Computed values

Q: What does r2SCAN give for NpYO4 [R-3m, #166]?
A: The computed VBM–CBM gap is 0.82 eV.

Task: estimate the r2SCAN+rVV10 result for BiHg2O(BO3) [Cm].
Answer: mean atomic volume 15.9 Å³/atom

Q: What does r2SCAN give for Nb4KRb3N8 [P2_12_12_1, #19]?
A: The magnetization M is 0.00 μ_B/atom.

Task: estimate the r2SCAN result for the (101) surface of YbRhGe [Pnma].
Answer: surface energy γ 1.06 J m⁻²

Task: estimate the r2SCAN result for HgPd5P [P4/mmm, #123].
Answer: magnetization M 0.00 μ_B/atom

Q: What does r2SCAN+rVV10 give for the CuYCaI6 (001) surface [C2, #5]?
A: The surface energy γ is 0.07 J m⁻².

Task: estimate the VASP (PBEsol) result for aluminum-doped 4H-SiC with a doping concentration of 10^17 cm⁻³, annealed at 1200 °C after growth at 1400 °C, an anion share of 0.5 and a hydrogen pressure of 10^−1 bar (remark: hydrogen from H2 or its compound with the anion, whichever gives it the lower chemical potential).
Answer: log₁₀ of the hole density in cm⁻³ 16.73 and thermodynamic supersaturation -1.30 eV

Q: What does PBE give for Hf3K2Se6 [C2/m, #12]?
A: The magnetization M is 0.00 μ_B/atom.